Computed values

intermetallic AcCoAl(001) surface (space group C2/m, No. 12), spin polarisation off | r2SCAN | work function φ 2.52 eV
Sr3CuZn2Si3 (strontium copper zinc silicide) (space group Cmcm, No. 63), (001) surface | r2SCAN | work function φ 1.57 eV